Simulation summary

Formula & System & Theory & Remark & min. d(N–Ga), adsorbate N to surface Ga [Å] & Largest change in N-O bond length on adsorption [Å] & Largest change in N–N bond distance upon adsorption [Å] \\
\hline
N2O adsorbed on bare β-Ga2O3(010) & coverage 0.73 per nm², intact & r²SCAN+rVV10 & the surface is metastable, as it has a lower form & 2.17 & -0.021 & 0.002 \\